Computed values

crystal & method & remark & highest phonon wavenumber at q = 0 (without LO–TO splitting) [cm-1] \\
\hline
alpha-WC & GGA-PBEsol & without LO-TO splitting & 620 \\